Relaxed structures from a DFT study of one HCl molecule in amorphous GeS2

They can include metastable forms, forms that only their symmetry keeps from distorting, and reference structures, such as a clean host or a free molecule. Many lattices were held, and may come from another functional. Learned potentials proposed many of the starting structures, and made any amorphous part.

A cell of the film with one added HCl (1 Cl, 34 Ge, 1 H and 68 S atoms), relaxed in r2SCAN+rVV10:
104
Lattice="14.6854 0.0583 -0.0755 0.0581 14.6414 -0.42 -0.0757 -0.42 13.9816" pbc="T T T"
Ge 13.593 11.773 -0.196
S 0.357 10.096 0.055
S 9.813 14.105 0.446
S 7.592 11.125 0.499
Ge 7.593 13.334 0.52
S 8.103 6.054 0.55
S 14.561 13.598 0.631
S 11.731 10.994 0.838
Ge 7.433 3.96 0.943
Cl 3.351 0.963 1.147
Ge 1.581 7.26 1.127
S 3.046 8.953 1.125
S 9.296 3.02 1.819
S 2.38 5.385 2.047
Ge 10.904 12.661 1.963
S 3.202 12.227 2.051
S 5.613 3.866 2.22
H 3.89 0.661 2.286
Ge 8.966 0.965 2.538
Ge 7.739 7.01 2.54
S 5.619 7.62 2.485
S 14.601 7.677 2.488
Ge 1.11 12.887 2.474
S 6.956 0.023 2.634
Ge 8.05 10.598 2.631
S 9.191 8.695 2.704
Ge 2.47 10.252 2.849
S 12.223 14.041 3.046
S 0.426 10.986 3.438
Ge 0.749 5.77 3.521
S 9.494 12.03 3.545
S 13.937 4.2 3.698
S 6.247 11.014 3.835
S 0.827 0.191 4.004
S 4.592 14.272 4.013
Ge 6.491 4.35 4.198
S 8.337 5.594 4.162
Ge 5.405 8.978 4.248
Ge 10.52 0.602 4.43
S 3.267 9.35 4.738
S 7.199 2.438 5.139
S 11.525 2.43 5.162
Ge 2.607 0.375 5.306
S 4.876 5.292 5.421
Ge 5.272 1.395 5.625
S 3.329 2.497 5.61
S 1.339 5.949 5.665
Ge 14.277 4.63 5.864
S 6.547 8.524 6.079
S 11.863 11.608 6.155
S 14.014 8.576 6.277
S 9.718 -0.111 6.386
S 10.287 8.282 6.403
S 12.415 5.429 6.765
Ge 6.16 6.444 6.825
Ge 12.233 9.455 6.838
S 2.229 14.089 6.852
S 0.175 2.691 6.968
Ge 11.321 1.301 7.113
S 8.151 5.608 7.387
S 4.837 11.643 7.38
S 13.204 0.165 7.53
S 5.907 0.56 7.575
S 8.672 11.091 7.72
Ge 4.304 13.81 7.672
Ge 12.535 12.816 7.854
Ge 9.613 9.145 8.305
S 3.13 10.931 8.27
S 14.564 12.032 8.499
S 10.528 2.628 8.685
Ge 11.904 4.407 8.692
S 5.329 6.616 8.891
Ge 0.63 3.358 9.041
S 2.211 4.955 9.141
S 11.658 9.605 9.155
Ge 7.518 6.349 9.381
Ge 9.208 12.352 9.433
S 11.064 13.558 9.384
S 7.467 13.746 9.585
S 10.743 5.959 9.705
Ge 12.706 7.339 9.767
S 4.11 14.017 9.899
S 1.494 1.558 10.044
S 5.129 2.885 10.01
S 8.341 8.342 9.955
S 13.582 4.14 10.144
Ge 3.562 11.885 10.27
S 0.557 9.051 10.412
Ge 0.101 11.236 10.658
Ge 3.341 3.975 10.797
S 5.353 10.755 11.024
S 8.023 4.997 11.075
Ge 6.898 12.336 11.208
S 8.909 11.368 11.447
Ge 6.121 4.03 11.628
S 12.943 11.859 11.713
S 1.876 12.113 11.718
S 1.924 2.556 11.798
S 12.4 7.781 12.095
S 4.393 5.313 12.262
Ge 14.493 8.31 12.312
S 6.306 13.702 12.888
S 1.054 6.449 12.961
S 6.797 2.464 13.088

A cell of the film with one added HCl (1 Cl, 34 Ge, 1 H and 68 S atoms), relaxed in r2SCAN+rVV10:
104
Lattice="14.6854 0.0583 -0.0755 0.0581 14.6414 -0.42 -0.0757 -0.42 13.9816" pbc="T T T"
Ge 13.594 11.779 -0.198
Cl 12.249 5.213 0.109
S 0.363 10.104 0.051
S 9.806 14.117 0.434
S 8.11 6.074 0.544
S 7.572 11.144 0.502
Ge 7.584 13.354 0.519
S 14.566 13.591 0.646
S 11.732 11.003 0.835
Ge 7.459 3.977 0.941
Ge 1.552 7.255 1.131
S 3.034 8.933 1.125
S 9.325 3.035 1.805
Ge 10.897 12.676 1.95
S 2.339 5.372 2.04
S 3.206 12.215 2.076
S 5.635 3.88 2.215
Ge 8.966 0.986 2.528
Ge 7.75 7.019 2.537
S 5.628 7.627 2.487
S 14.594 7.698 2.504
Ge 1.113 12.873 2.491
S 6.944 0.067 2.613
Ge 8.046 10.606 2.627
S 9.195 8.709 2.693
Ge 2.463 10.234 2.85
S 12.218 14.055 3.035
S 0.421 10.973 3.446
Ge 0.713 5.768 3.519
S 9.488 12.045 3.532
S 13.886 4.216 3.705
S 6.254 11.015 3.85
S 0.876 0.206 3.967
S 4.636 14.234 4.068
Ge 6.506 4.352 4.199
S 8.348 5.604 4.159
Ge 5.409 8.979 4.252
Ge 10.511 0.61 4.424
S 3.268 9.34 4.737
S 7.22 2.441 5.135
S 11.51 2.434 5.175
Ge 2.647 0.372 5.29
S 4.885 5.292 5.415
Ge 5.296 1.387 5.628
S 3.357 2.497 5.578
S 1.329 5.934 5.657
Ge 14.264 4.622 5.87
S 6.537 8.528 6.094
S 11.853 11.594 6.153
S 13.998 8.556 6.276
S 9.708 -0.118 6.375
S 10.273 8.27 6.408
S 12.411 5.421 6.796
Ge 6.157 6.442 6.828
Ge 12.219 9.441 6.834
S 2.231 14.13 6.853
S 0.177 2.687 6.972
Ge 11.309 1.289 7.115
S 4.846 11.671 7.346
S 8.148 5.603 7.392
S 13.199 0.156 7.515
S 5.907 0.605 7.607
S 8.669 11.08 7.731
Ge 4.31 13.835 7.66
Ge 12.536 12.808 7.843
S 3.142 10.942 8.227
Ge 9.602 9.13 8.314
S 14.566 12.023 8.486
S 10.52 2.605 8.699
Ge 11.903 4.379 8.712
S 5.323 6.606 8.894
Ge 0.626 3.359 9.045
S 2.196 4.966 9.15
S 11.654 9.583 9.159
Ge 7.507 6.335 9.387
Ge 9.214 12.346 9.438
S 11.073 13.547 9.381
S 7.48 13.75 9.582
S 10.743 5.937 9.726
Ge 12.697 7.316 9.754
S 4.111 14.014 9.889
S 1.504 1.563 10.045
S 5.112 2.883 10.022
S 8.339 8.324 9.966
S 13.576 4.109 10.165
Ge 3.568 11.88 10.232
S 0.534 9.044 10.402
Ge 0.1 11.236 10.647
Ge 3.328 3.981 10.804
S 5.359 10.753 10.992
S 8.016 4.983 11.078
Ge 6.895 12.34 11.198
S 8.904 11.371 11.455
Ge 6.111 4.023 11.638
S 12.949 11.867 11.709
S 1.89 12.088 11.696
S 1.904 2.567 11.802
S 12.388 7.814 12.099
S 4.388 5.316 12.268
Ge 14.5 8.319 12.314
S 6.291 13.704 12.879
S 1.026 6.445 12.961
S 6.805 2.467 13.098
H 12.294 5.828 13.306

A cell of the film with one added HCl (1 Cl, 34 Ge, 1 H and 68 S atoms), relaxed in r2SCAN+rVV10:
104
Lattice="14.6854 0.0583 -0.0755 0.0581 14.6414 -0.42 -0.0757 -0.42 13.9816" pbc="T T T"
Ge 13.583 11.766 -0.196
S 0.347 10.089 0.061
S 9.814 14.12 0.443
S 7.584 11.147 0.496
Ge 7.593 13.357 0.516
S 8.138 6.079 0.56
S 14.556 13.583 0.638
S 11.719 10.995 0.839
Ge 7.48 3.983 0.942
Ge 1.574 7.252 1.134
S 3.037 8.945 1.128
S 9.331 3.029 1.825
Ge 10.898 12.672 1.958
S 2.368 5.376 2.058
S 3.2 12.219 2.076
S 5.647 3.882 2.207
Ge 8.964 0.98 2.54
Ge 7.742 7.021 2.545
S 5.621 7.624 2.484
S 14.598 7.677 2.494
Ge 1.105 12.87 2.483
S 6.943 0.062 2.612
Ge 8.036 10.614 2.627
S 9.18 8.716 2.717
Ge 2.461 10.24 2.855
S 12.22 14.046 3.046
S 0.415 10.971 3.444
Ge 0.734 5.765 3.527
S 9.481 12.048 3.537
S 13.904 4.212 3.701
S 6.231 11.025 3.829
S 0.867 0.203 3.961
S 4.63 14.231 4.057
Ge 6.504 4.35 4.199
S 8.342 5.604 4.167
Ge 5.404 8.985 4.242
Ge 10.512 0.601 4.432
S 3.264 9.338 4.74
S 7.212 2.437 5.134
S 11.515 2.427 5.173
Ge 2.641 0.364 5.282
S 4.881 5.29 5.415
Ge 5.29 1.379 5.624
S 3.35 2.489 5.576
S 1.327 5.936 5.67
Ge 14.264 4.619 5.867
S 6.559 8.53 6.063
S 11.863 11.591 6.149
S 13.997 8.545 6.276
S 9.716 -0.12 6.389
S 10.275 8.267 6.413
S 12.403 5.409 6.787
Ge 6.152 6.457 6.815
Ge 12.223 9.439 6.838
S 2.227 14.114 6.842
S 0.173 2.68 6.958
Ge 11.324 1.285 7.116
S 8.13 5.608 7.407
S 4.837 11.657 7.361
S 13.209 0.144 7.511
S 5.896 0.594 7.603
S 8.673 11.093 7.72
Ge 4.302 13.823 7.661
Ge 12.537 12.802 7.846
S 3.134 10.935 8.249
Ge 9.604 9.146 8.309
S 14.562 12.01 8.493
S 10.549 2.595 8.711
Ge 11.931 4.368 8.712
S 5.302 6.658 8.872
Ge 0.653 3.349 9.023
S 2.222 4.958 9.118
S 11.655 9.594 9.156
Ge 7.476 6.372 9.386
Ge 9.211 12.355 9.435
S 11.075 13.549 9.382
S 7.472 13.751 9.579
S 10.759 5.914 9.745
Ge 12.713 7.336 9.774
S 4.107 14.013 9.891
S 1.528 1.557 10.028
S 5.137 2.903 10.025
S 8.353 8.338 9.969
S 13.616 4.113 10.151
Ge 3.562 11.881 10.252
S 0.551 9.034 10.419
Ge 0.096 11.222 10.656
Ge 3.34 3.991 10.791
S 5.356 10.757 11.011
S 7.987 5.055 11.098
Ge 6.894 12.344 11.2
S 8.905 11.377 11.451
Ge 6.109 4.048 11.653
S 12.939 11.851 11.71
S 1.877 12.094 11.706
S 1.923 2.569 11.782
H 10.948 4.759 11.826
S 12.395 7.771 12.098
S 4.371 5.322 12.279
Ge 14.488 8.298 12.322
Cl 10.98 3.915 12.817
S 6.305 13.718 12.877
S 1.041 6.435 12.971
S 6.819 2.484 13.094

A cell of the film with one added HCl (1 Cl, 34 Ge, 1 H and 68 S atoms), relaxed in r2SCAN+rVV10:
104
Lattice="14.6854 0.0583 -0.0755 0.0581 14.6414 -0.42 -0.0757 -0.42 13.9816" pbc="T T T"
Ge 13.594 11.799 -0.148
S 0.338 10.105 0.12
S 7.547 11.192 0.539
Ge 7.585 13.401 0.543
S 9.809 14.155 0.481
S 8.136 6.106 0.611
S 14.571 13.604 0.704
S 11.716 11.03 0.865
Ge 7.472 4.013 1.013
Ge 1.548 7.215 1.113
S 3.018 8.905 1.161
S 9.33 3.069 1.89
S 2.316 5.289 1.954
Ge 10.893 12.701 1.987
S 3.216 12.208 2.097
S 5.637 3.939 2.27
S 14.556 7.585 2.464
S 5.624 7.656 2.545
Ge 1.129 12.866 2.535
S 6.926 0.117 2.625
Ge 8.957 1.011 2.583
Ge 7.748 7.061 2.595
S 9.18 8.762 2.744
Ge 8.025 10.656 2.665
Ge 2.475 10.23 2.881
S 12.214 14.075 3.079
Ge 0.675 5.629 3.429
S 0.433 10.966 3.489
S 9.474 12.089 3.566
S 13.85 4.075 3.658
S 6.243 11.053 3.898
S 0.898 0.19 4.029
S 4.668 14.24 4.129
S 8.351 5.654 4.221
Ge 6.511 4.4 4.258
Ge 5.41 9.013 4.309
Ge 10.495 0.603 4.477
S 3.27 9.37 4.782
S 7.242 2.475 5.149
S 11.478 2.431 5.235
Ge 2.677 0.385 5.34
S 4.891 5.324 5.489
S 1.335 5.792 5.541
S 3.378 2.521 5.576
Ge 5.321 1.421 5.651
Ge 14.269 4.509 5.82
S 13.979 8.478 6.088
S 6.552 8.567 6.144
S 11.93 11.555 6.148
S 9.709 -0.146 6.428
S 10.322 8.237 6.43
S 12.456 5.362 6.784
Ge 12.264 9.404 6.836
Ge 6.162 6.49 6.894
S 2.28 14.179 6.922
S 0.203 2.609 6.969
Ge 11.313 1.259 7.162
H 1.043 8.236 7.307
S 8.149 5.625 7.446
S 4.912 11.771 7.424
S 13.212 0.121 7.512
S 5.946 0.704 7.646
S 8.747 11.054 7.747
Ge 4.368 13.927 7.732
Cl 2.24 7.972 7.838
Ge 12.571 12.775 7.857
Ge 9.681 9.111 8.344
S 3.192 11.079 8.288
S 14.586 11.983 8.514
Ge 11.952 4.346 8.716
S 10.558 2.579 8.756
Ge 0.673 3.283 9.044
S 5.35 6.67 8.968
S 11.766 9.545 9.14
S 2.265 4.857 9.152
Ge 7.531 6.367 9.443
S 11.115 13.518 9.396
Ge 9.248 12.33 9.46
S 7.522 13.74 9.572
S 10.805 5.918 9.721
Ge 12.771 7.263 9.834
S 8.437 8.328 10.017
S 4.207 14.11 9.97
S 1.508 1.481 10.073
S 5.198 2.879 10.082
S 13.63 4.071 10.157
Ge 3.595 11.989 10.301
S 0.579 9.103 10.501
Ge 0.114 11.28 10.712
Ge 3.36 3.903 10.84
S 5.359 10.813 11.064
S 8.029 5.042 11.157
Ge 6.926 12.371 11.221
S 8.928 11.386 11.488
Ge 6.135 4.051 11.706
S 1.883 12.222 11.725
S 1.931 2.484 11.824
S 12.955 11.911 11.762
S 12.382 7.797 12.123
S 4.361 5.278 12.317
Ge 14.472 8.343 12.361
S 1.036 6.468 12.939
S 6.343 13.772 12.877
S 6.852 2.503 13.164

A cell of the film with one added HCl (1 Cl, 34 Ge, 1 H and 68 S atoms), relaxed in r2SCAN+rVV10:
104
Lattice="14.6854 0.0583 -0.0755 0.0581 14.6414 -0.42 -0.0757 -0.42 13.9816" pbc="T T T"
Ge 13.572 11.785 -0.241
S 0.299 10.071 -0.018
S 7.579 11.148 0.431
S 9.808 14.121 0.392
S 8.117 6.062 0.49
Ge 7.586 13.357 0.463
S 14.578 13.578 0.598
S 11.703 11.006 0.769
Ge 7.473 3.961 0.887
Ge 1.51 7.258 1.103
S 2.99 8.934 1.054
S 9.321 3.031 1.797
Ge 10.887 12.67 1.907
S 2.348 5.39 2.013
S 3.202 12.2 2.04
S 5.633 3.865 2.137
S 5.608 7.628 2.411
Ge 1.111 12.86 2.449
Ge 8.962 0.972 2.491
Ge 7.727 7.018 2.475
S 14.592 7.687 2.53
S 6.943 0.05 2.572
S 9.171 8.709 2.644
Ge 8.03 10.61 2.562
Ge 2.447 10.218 2.798
S 12.22 14.037 2.989
S 0.407 10.959 3.391
Ge 0.756 5.769 3.529
S 9.476 12.037 3.485
S 13.957 4.189 3.711
S 6.231 11.018 3.774
S 0.876 0.194 3.922
S 4.639 14.221 4.032
Ge 6.495 4.339 4.127
S 8.329 5.604 4.097
Ge 5.399 8.978 4.182
Ge 10.516 0.596 4.378
S 3.259 9.321 4.682
S 7.213 2.436 5.075
S 11.521 2.421 5.121
Ge 2.648 0.361 5.243
S 4.872 5.287 5.328
S 3.352 2.492 5.508
Ge 5.291 1.384 5.582
S 1.354 5.951 5.669
Ge 14.293 4.629 5.877
S 6.545 8.518 6.007
S 11.893 11.575 6.123
S 9.727 -0.138 6.329
S 14.021 8.544 6.348
S 10.273 8.286 6.376
Ge 6.149 6.434 6.742
S 12.414 5.415 6.76
Ge 12.224 9.429 6.843
S 2.232 14.14 6.814
S 0.205 2.71 7.001
Ge 11.335 1.266 7.056
S 8.14 5.608 7.321
S 4.872 11.69 7.272
S 13.239 0.143 7.417
S 5.896 0.627 7.571
Ge 4.309 13.841 7.622
S 8.667 11.128 7.684
Ge 12.594 12.806 7.789
S 3.197 10.919 8.17
Ge 9.571 9.161 8.267
S 14.635 12.079 8.484
S 10.532 2.566 8.645
Ge 11.873 4.369 8.663
S 5.291 6.59 8.792
Ge 0.598 3.378 9.087
S 11.606 9.596 9.15
S 2.15 4.994 9.253
Ge 7.469 6.336 9.31
S 11.138 13.574 9.313
Ge 9.265 12.397 9.375
S 7.58 13.86 9.534
S 10.656 5.904 9.644
Ge 12.582 7.301 9.766
S 8.284 8.337 9.891
S 4.095 13.994 9.85
S 5.058 2.87 10.01
S 1.452 1.56 10.068
S 13.516 4.13 10.158
Ge 3.638 11.832 10.181
S 0.294 9.002 10.344
Ge 0.111 11.24 10.627
Ge 3.3 3.957 10.864
H 2.283 8.651 10.877
S 5.497 10.801 10.895
S 7.973 4.989 11.01
Ge 6.959 12.436 11.123
Cl 3.495 8.381 11.318
S 8.957 11.435 11.393
Ge 6.103 3.986 11.613
S 1.972 11.916 11.682
S 12.973 11.936 11.67
S 1.882 2.524 11.84
S 12.219 7.765 12.093
Ge 14.314 8.261 12.309
S 4.391 5.214 12.364
S 6.312 13.745 12.829
S 6.916 2.441 13.026
S 0.847 6.386 12.979

A cell of the film with one added HCl (1 Cl, 34 Ge, 1 H and 68 S atoms), relaxed in r2SCAN+rVV10:
104
Lattice="13.7177 0.3392 -0.3942 0.3244 13.7285 0.0822 -0.3886 0.0841 14.7193" pbc="T T T"
Ge 4.312 10.208 -0.051
S 13.068 2.541 0.145
S 10.057 8.084 0.098
S 12.774 10.092 0.084
S 2.176 10.748 0.208
Ge 4.944 7.477 0.402
S 2.891 6.56 0.616
S 6.863 6.402 0.732
S 10.314 4.483 0.904
Ge 8.665 13.214 0.931
Ge 8.63 3.078 1.217
S 13.027 6.647 1.292
S 9.39 11.207 1.332
S 2.509 0.416 1.393
S 9.925 1.068 1.409
S 4.476 3.464 1.43
Ge 11.884 8.577 1.367
S 6.474 0.445 1.621
S 5.138 9.227 1.774
S 13.242 13.017 2.131
Ge 0.433 1.042 2.292
Ge 3.383 5.202 2.287
S 11.167 3.929 2.678
S 7.611 3.681 3.093
S 9.288 6.838 3.346
Ge 11.602 13.809 3.285
S 1.625 4.359 3.383
S 11.78 9.306 3.474
Ge 0.382 6.191 3.64
S 4.867 6.172 3.662
Ge 6.386 0.289 3.832
Ge 9.429 4.705 3.916
S 1.569 8.025 4.122
S 4.569 1.518 4.154
S 6.16 11.89 4.203
S 10.459 12.146 4.21
S 11.857 1.712 4.612
Ge 11.043 7.502 4.552
S 12.731 6.089 4.968
Ge 3.542 7.419 4.998
S 8.037 1.106 5.101
S 3.927 9.675 5.311
Ge 9.423 13.043 5.969
S 9.657 4.394 6.107
S 6.805 6.867 6.232
S 0.209 12.066 6.258
Ge 12.372 0.423 6.372
Ge 4.625 1.763 6.356
Ge 6.211 11.866 6.412
S 10.184 8.082 6.527
S 2.464 2.206 6.639
S 6.091 3.438 6.798
S 3.301 6.239 6.883
Ge 8.845 6.33 6.944
S 8.314 11.429 7.041
S 4.871 10.146 7.08
Ge 5.374 5.498 7.311
S 10.827 13.657 7.554
S 5.833 13.782 7.597
S 13.309 1.708 7.93
Ge 0.946 11.552 8.306
Ge 1.806 1.052 8.431
S 1.469 9.393 8.408
S 2.795 12.688 8.771
S 13.4 5.016 9.006
S 10.363 3.15 9.121
S 9.052 6.313 9.157
S 5.362 5.904 9.51
S 12.013 8.437 9.519
S 13.127 11.959 9.553
S 2.664 2.328 10.024
Ge 0.016 9.491 10.113
Ge 7.371 5.235 10.203
S 7.129 3.015 10.403
Ge 12.033 3.904 10.377
Ge 13.021 6.676 10.443
S 9.434 13.723 10.474
Ge 9.186 2.202 10.739
Cl 5.976 11.495 10.816
S 12.962 2.046 11.18
S 1.31 7.03 11.587
S 11.659 5.567 11.833
H 5.34 11.845 11.895
Ge 2.311 1.644 12.134
S 0.914 8.988 12.092
S 7.885 6.202 12.174
S 9.626 10.669 12.243
Ge 9.799 12.884 12.503
S 1.687 13.386 12.52
S 4.512 5.178 12.715
S 9.879 2.808 12.762
S 4.335 1.639 13.102
Ge 11.811 1.719 13.09
Ge 11.316 9.025 13.073
S 1.514 3.441 13.227
S 4.353 8.663 13.2
S 11.784 13.239 13.403
S 7.91 13.576 13.489
Ge 6.511 5.224 13.623
Ge 3.595 3.557 13.969
S 6.942 3.079 14.147
S 4.752 12.26 14.148
Ge 8.167 10.05 14.217
Ge 2.584 12.877 14.51

A cell of the film with one added HCl (1 Cl, 34 Ge, 1 H and 68 S atoms), relaxed in r2SCAN+rVV10:
104
Lattice="13.7177 0.3392 -0.3942 0.3244 13.7285 0.0822 -0.3886 0.0841 14.7193" pbc="T T T"
S 13.069 2.532 0.149
S 10.043 8.08 0.1
S 12.76 10.083 0.055
S 2.183 10.728 0.201
Ge 4.952 7.486 0.394
S 2.896 6.571 0.615
S 6.861 6.396 0.739
S 10.317 4.475 0.907
Ge 8.654 13.213 0.939
Ge 8.632 3.071 1.221
S 13.025 6.643 1.279
S 9.378 11.205 1.338
S 2.509 0.391 1.425
S 9.921 1.06 1.414
S 4.474 3.469 1.436
Ge 11.882 8.573 1.353
S 6.465 0.444 1.634
S 5.159 9.243 1.747
S 13.234 13.004 2.134
Ge 0.433 1.03 2.303
Ge 3.383 5.212 2.284
S 11.171 3.923 2.68
S 7.615 3.678 3.098
S 9.287 6.837 3.344
Ge 11.599 13.794 3.29
S 1.626 4.364 3.378
S 11.782 9.307 3.46
Ge 0.376 6.189 3.629
S 4.862 6.183 3.665
Ge 6.395 0.293 3.847
Ge 9.434 4.705 3.915
S 1.552 8.029 4.115
S 4.58 1.525 4.176
S 6.177 11.891 4.206
S 10.45 12.135 4.216
Ge 11.044 7.507 4.545
S 11.849 1.697 4.621
S 12.727 6.089 4.96
Ge 3.532 7.443 4.982
S 8.048 1.107 5.115
S 3.907 9.697 5.274
Ge 9.424 13.035 5.979
S 9.66 4.397 6.109
S 6.817 6.884 6.237
S 0.216 12.053 6.26
Ge 12.374 0.406 6.377
Ge 4.627 1.76 6.377
Ge 6.221 11.848 6.414
S 10.19 8.089 6.522
S 2.469 2.209 6.66
S 6.087 3.446 6.84
S 3.313 6.284 6.891
Ge 8.857 6.335 6.946
S 4.864 10.125 7.046
S 8.32 11.425 7.062
Ge 5.378 5.519 7.302
S 10.836 13.63 7.566
S 5.847 13.774 7.603
S 13.308 1.692 7.936
Ge 0.957 11.543 8.307
Ge 1.807 1.049 8.447
S 1.484 9.385 8.412
S 2.806 12.683 8.762
S 13.377 5.008 8.976
S 10.35 3.138 9.117
S 9.072 6.314 9.16
S 5.393 5.954 9.513
S 12.018 8.442 9.511
S 13.148 11.952 9.562
H 6.171 8.385 9.673
S 2.65 2.321 10.049
Cl 6.717 9.523 9.962
Ge 0.031 9.483 10.118
Ge 7.397 5.243 10.217
S 7.122 3.031 10.418
Ge 12.023 3.902 10.364
Ge 13.019 6.67 10.416
S 9.406 13.725 10.485
Ge 9.179 2.203 10.745
S 12.959 2.053 11.175
S 1.319 7.003 11.548
S 11.658 5.571 11.816
S 0.932 8.954 12.088
Ge 2.286 1.644 12.164
S 7.889 6.214 12.186
S 9.591 10.684 12.25
Ge 9.792 12.894 12.518
S 1.64 13.405 12.568
S 4.519 5.175 12.715
S 9.881 2.812 12.762
S 4.316 1.638 13.122
Ge 11.816 1.722 13.09
Ge 11.274 9.019 13.057
S 1.508 3.464 13.238
S 4.369 8.65 13.183
S 11.785 13.24 13.395
S 7.903 13.588 13.498
Ge 6.513 5.222 13.631
Ge 3.591 3.563 13.976
S 4.741 12.266 14.107
S 6.942 3.077 14.151
Ge 8.144 10.044 14.233
Ge 2.594 12.863 14.529
Ge 3.937 10.302 14.632

A cell of the film with one added HCl (1 Cl, 34 Ge, 1 H and 68 S atoms), relaxed in r2SCAN+rVV10:
104
Lattice="13.7177 0.3392 -0.3942 0.3244 13.7285 0.0822 -0.3886 0.0841 14.7193" pbc="T T T"
S 13.089 2.561 0.144
S 12.764 10.14 0.114
S 10.059 8.114 0.175
S 2.213 10.746 0.234
Ge 4.968 7.482 0.362
S 2.91 6.583 0.598
S 6.875 6.399 0.717
S 10.336 4.498 0.914
Ge 8.654 13.247 0.941
Ge 8.637 3.103 1.223
S 13.055 6.709 1.332
S 2.489 0.439 1.371
S 9.92 1.093 1.423
S 4.464 3.448 1.368
Ge 11.899 8.63 1.42
S 9.365 11.238 1.366
S 6.476 0.534 1.589
S 5.223 9.238 1.709
S 13.191 13.027 2.139
Ge 3.385 5.183 2.238
Ge 0.385 1.049 2.318
S 11.195 3.933 2.68
S 7.632 3.724 3.102
H 2.978 12.846 3.255
Ge 11.565 13.814 3.311
S 1.626 4.389 3.369
S 9.336 6.851 3.379
S 11.812 9.344 3.532
S 4.898 6.082 3.616
Ge 0.431 6.253 3.67
Ge 6.382 0.388 3.802
Ge 9.47 4.713 3.932
S 4.563 1.623 4.101
S 1.686 8.067 4.102
S 6.263 11.968 4.097
S 10.403 12.163 4.232
Cl 2.713 12.304 4.42
S 11.841 1.695 4.648
Ge 11.085 7.522 4.591
Ge 3.629 7.361 4.943
S 4.834 9.272 4.949
S 12.789 6.125 4.997
S 8.009 1.161 5.117
S 13.674 12.263 5.981
Ge 9.325 13.053 5.975
S 9.726 4.363 6.114
S 6.874 6.801 6.22
Ge 4.527 1.786 6.308
Ge 6.097 11.899 6.307
Ge 12.258 0.386 6.422
S 2.359 2.186 6.576
S 10.223 8.059 6.573
S 4.732 10.179 6.84
S 6.022 3.386 6.903
S 3.345 6.28 6.875
Ge 8.9 6.285 6.969
S 8.181 11.44 7.013
Ge 5.404 5.5 7.322
S 5.713 13.775 7.524
S 10.688 13.697 7.587
S 13.246 1.664 7.954
Ge 1.747 1.034 8.386
Ge 0.835 11.53 8.38
S 1.417 9.388 8.512
S 2.714 12.661 8.715
S 13.376 5.023 9.007
S 10.357 3.132 9.133
S 9.101 6.296 9.182
S 5.409 5.951 9.511
S 11.968 8.435 9.608
S 13.079 11.955 9.682
S 2.641 2.294 9.972
Ge 7.402 5.245 10.216
Ge -0.029 9.487 10.222
S 7.133 3.028 10.43
Ge 12.029 3.892 10.381
Ge 13.003 6.662 10.472
S 9.434 13.718 10.506
Ge 9.184 2.199 10.762
S 12.956 2.033 11.181
S 1.3 7.005 11.602
S 11.662 5.532 11.862
Ge 2.309 1.627 12.097
S 7.908 6.216 12.182
S 0.895 8.942 12.177
S 9.627 10.676 12.277
Ge 9.812 12.889 12.537
S 1.672 13.383 12.531
S 4.532 5.191 12.685
S 9.886 2.809 12.78
S 4.341 1.639 13.048
Ge 11.821 1.727 13.102
Ge 11.309 9.031 13.127
S 1.519 3.441 13.168
S 4.356 8.664 13.161
S 11.795 13.249 13.433
S 7.917 13.587 13.495
Ge 6.525 5.227 13.612
Ge 3.601 3.558 13.907
S 6.957 3.091 14.145
S 4.764 12.279 14.113
Ge 8.167 10.056 14.264
Ge 2.613 12.868 14.501
Ge 3.96 10.31 14.628

A cell of the film with one added HCl (1 Cl, 34 Ge, 1 H and 68 S atoms), relaxed in r2SCAN+rVV10:
104
Lattice="13.7177 0.3392 -0.3942 0.3244 13.7285 0.0822 -0.3886 0.0841 14.7193" pbc="T T T"
S 13.06 2.578 0.143
S 10.053 8.114 0.08
S 12.783 10.113 0.073
S 2.176 10.79 0.202
Ge 4.933 7.511 0.379
S 2.882 6.596 0.609
S 6.855 6.439 0.712
S 10.303 4.513 0.888
Ge 8.661 13.24 0.914
Ge 8.62 3.107 1.2
S 13.02 6.669 1.278
Ge 11.879 8.601 1.35
S 9.389 11.234 1.315
S 2.512 0.456 1.375
S 9.915 1.096 1.399
S 4.473 3.501 1.421
S 6.461 0.456 1.606
S 5.147 9.267 1.74
S 13.244 13.05 2.118
Ge 0.437 1.077 2.289
Ge 3.379 5.238 2.278
S 11.154 3.959 2.663
S 7.598 3.709 3.075
S 9.275 6.869 3.332
Ge 11.604 13.836 3.273
S 1.623 4.392 3.374
S 11.775 9.329 3.458
Ge 0.375 6.219 3.627
S 4.861 6.212 3.652
Ge 6.383 0.309 3.819
Ge 9.414 4.735 3.897
S 4.563 1.534 4.144
S 1.556 8.055 4.121
S 6.165 11.91 4.2
S 10.466 12.17 4.201
Ge 11.035 7.526 4.536
S 11.853 1.745 4.596
S 12.72 6.111 4.95
Ge 3.533 7.453 4.99
S 8.036 1.13 5.082
S 3.93 9.706 5.29
Ge 9.422 13.067 5.955
S 9.645 4.42 6.088
S 6.798 6.899 6.222
S 0.223 12.113 6.247
Ge 4.621 1.787 6.345
Ge 12.371 0.462 6.36
Ge 6.207 11.894 6.41
S 10.182 8.103 6.513
S 2.46 2.233 6.627
S 6.084 3.47 6.773
S 3.296 6.275 6.876
Ge 8.837 6.355 6.928
S 8.313 11.46 7.04
S 4.853 10.181 7.069
Ge 5.368 5.528 7.299
S 10.825 13.69 7.538
S 5.833 13.813 7.591
S 13.302 1.744 7.924
Ge 0.948 11.596 8.299
Ge 1.799 1.094 8.427
S 1.468 9.436 8.403
S 2.793 12.731 8.779
S 13.399 5.063 9.009
S 10.364 3.182 9.103
S 9.043 6.338 9.141
S 5.353 5.923 9.499
S 12.004 8.476 9.496
S 13.118 12.003 9.534
S 2.651 2.374 10.017
Ge 0.001 9.536 10.097
Ge 7.365 5.258 10.19
S 7.128 3.037 10.383
Ge 12.024 3.946 10.367
Ge 13.003 6.722 10.443
S 9.442 13.752 10.458
Ge 9.188 2.231 10.721
Cl 6.033 11.443 10.737
S 12.955 2.093 11.174
S 1.276 7.084 11.625
S 11.631 5.609 11.819
H 5.357 11.851 11.766
Ge 2.291 1.687 12.127
S 0.877 9.053 12.089
S 7.876 6.226 12.159
S 9.642 10.704 12.226
Ge 9.804 12.919 12.49
S 1.668 13.428 12.512
S 9.871 2.842 12.746
S 4.501 5.211 12.705
S 4.317 1.677 13.092
Ge 11.807 1.761 13.087
Ge 11.327 9.056 13.056
S 1.5 3.485 13.223
S 4.333 8.69 13.173
S 11.785 13.279 13.394
S 7.91 13.602 13.47
Ge 6.501 5.253 13.611
Ge 3.583 3.594 13.963
S 6.93 3.106 14.132
S 4.746 12.29 14.093
Ge 8.172 10.081 14.194
Ge 2.586 12.915 14.493
Ge 3.919 10.328 14.636
